First-principles data

Within vdW-DF-cx, the aluminum telluride AlTe [Fm3̄m] is found to have a magnetic moment per atom of 0.0 μB/atom.
Within r²SCAN's bands with HSE06's correction to the gap (with spin-orbit coupling), BaSi2-type BaGe₂ (temperature: 300, doping: 20) is found to have a calculated CBM − VBM energy difference with spin-orbit interaction (negative for overlap) of 1.03 eV.
Within r²SCAN, the titanium copper oxide Ti₃CuO [Cmcm] is found to have a cell volume per atom of 13 A^3/atom.
Within r²SCAN+DMFT at 600 K with a fixed double counting, the zirconium manganese silicide ZrMn₆Si₆ [P6/mmm] is found to have a smaller of the magnetic-ion shares of the valence and conduction band edge states in DMFT, taken as 0 when no gap exists or a wide band sets it of 0.00 %.
BaB₂Se₄ [Cccm] was studied in HSE06, where its calculated energy gap equals 2.5 eV.
Within r²SCAN+DMFT at 600 K, the tungsten nitride W₂N₃ [P6₃/mmc] (double counting: following, bands: r2scan, kelvin: 600) is found to have a smaller of the magnetic-ion shares of the valence and conduction band edge states in DMFT, taken as 0 when no gap exists or a wide band sets it of 0.00 %.
Within r²SCAN, CaRh [Pm-3m] is found to have a magnetic moment per atom of 0.0 μB/atom.
The (041) face of hafnium telluride HfTe₅ [Cmcm] was studied in r²SCAN+rVV10, where its E_surf equals 0.2 J/m^2.
Th₂GeN₂ [I4/mmm] was studied in r²SCAN, where its calculated energy gap equals 0.0 eV.
the scandium titanium oxide Sc₃TiO₆ [Ia3̄] was studied in r²SCAN, where its ΔE_f equals -3.7 eV atom⁻¹.
ordered Mg₀.₂₅Cd₀.₂₅Zn₀.₅Se [I4̄2m] was studied in AFQMC on the volume (against r²SCAN), where its relative change in cell volume on going from DFT to auxiliary-field QMC equals -1.1 %.
Within r²SCAN+U, the vanadium oxide V₄O₇ [P1̄] is found to have a crystal density of 4.69 g/cm³ and a decomposition energy (negative if stable) of -2 meV per atom.